First-principles data

Calculations on Pb_Ga (site 2 of 5) in monoclinic AlGa5P5As in Pm, No. 6 (20% Pb) with DFT (PBE) yield a computed gap between filled and empty levels of 0.000 eV.

Calculations on Pb_Ga in rhombohedral ordered In0.6Ga0.2Al0.2N in R3m, No. 160 (1 in 4) with DFT (PBE) (remark: doubtful: the moment doesn't fit the electron count, so bands are partly filled on this k-mesh) yield a computed gap between filled and empty levels of 0.000 eV.

With PBE+D3(BJ), we obtain for trigonal SnAl7Te2Se2S4 in P3m1, No. 156 (close pair) a computed gap between filled and empty levels of 0.000 eV.

With DFT (PBE), we obtain for B_C (site 1 of 5) in trigonal ordered Sn0.2Si0.8C in P3m1, No. 156 (20% B) a computed gap between filled and empty levels of 0.000 eV.

Calculations on rhombohedral BiSbSeTe2 in R3m, No. 160 (under +2.4% of biaxial strain in the (0001) plane) with r2SCAN+rVV10 yield a computed gap between filled and empty levels of 0.186 eV.

With DFT (PBE), we obtain for a neutral Cu interstitial in PbCl2 in Fm-3m (24-atom cell) a computed gap between filled and empty levels of 0.301 eV.

Calculations on neutral Va_Sn in orthorhombic ordered Sn0.125Si0.875 in Pmm2, No. 25 (32-atom cell) with DFT (r2SCAN) yield a computed gap between filled and empty levels of 0.000 eV.

Calculations on neutral Va_Pb in rhombohedral CdPbTe2 in R-3m, No. 166 (28-atom cell) with PBEsol0 yield a computed gap between filled and empty levels of 0.862 eV.

Calculations on Si_As (next to 1 Al and 3 Ga) in orthorhombic ordered Ga0.75Al0.25As in Amm2, No. 38 (25% Si) with DFT (PBE) yield a computed gap between filled and empty levels of 0.000 eV.

With r2SCAN+rVV10, we obtain for triclinic ordered Sb2Se1.5Te1.5 in P-1, No. 2 a computed gap between filled and empty levels of 0.065 eV.

With r2SCAN+D3(BJ), we obtain for neutral Va_P in trigonal Ga3PAs2 in P3m1, No. 156 (24-atom cell) a computed gap between filled and empty levels of 0.000 eV.

With r2SCAN+rVV10, we obtain for neutral Ge_i in trigonal Sn2GeSi9 in P31m, No. 157 (36-atom cell) a computed gap between filled and empty levels of 0.000 eV.